Calculated properties

DFT-r2SCAN run on cubic boron arsenide, H_i, charge -1, C3v symmetry, atom: the defect's H, with 1 B as neighbours finished: single-atom spring constant k_max along the stiffest direction with all other atoms clamped = 20.4 eV/Å², self-force constant along the middle principal axis with the rest of the lattice frozen = 5.21 eV/Å², lowest eigenvalue of the single-atom Hessian (all other atoms frozen) = 5.20 eV/Å², decrease in harmonic zero-point energy on replacing hydrogen with deuterium = 84 meV
r²SCAN with semicore states run on amorphous In-Ga-Zn-O (In:Ga:Zn = 3:2:1), Zn atom (bonded to 4 O at 1.89 to 2.11 Å), no defects, quench #8 (remark: such values missed their lab check; a learned potential made the glass) finished: QCC C_Q for Zn-67 = -27.6 MHz